DFT results

Compound	Method	Remark	Result
MoSSe/ZrSe$_2$ bilayer	HSE06 with r2SCAN's spin-orbit shift	-	calculated band gap of ZrSe$_2$ 1.08 eV; calculated band gap of MoSSe 1.94 eV
Fm-3m YH$_2$ (111) deposited on Fm-3m SrO (100)	r2SCAN+rVV10	this method failed a lab check: work of separation	work of interfacial separation 0.471 J/m²
P-6m2 WN (10-10) deposited on Fd-3m Ge (111), coincidence cell 3	r2SCAN+rVV10	this method failed a lab check: work of separation	work of interfacial separation 1.49 J/m²
P3$_2$21 SiO$_2$ (01-11)/I23 Bi$_{12}$SiO$_{20}$ (100) interface	r2SCAN+rVV10 with HSE06 band edges	-	valence band offset E$_v$(SiO$_2$) − E$_v$(Bi$_{12}$SiO$_{20}$) -1.81 eV; conduction band offset E$_c$(SiO$_2$) − E$_c$(Bi$_{12}$SiO$_{20}$) 2.68 eV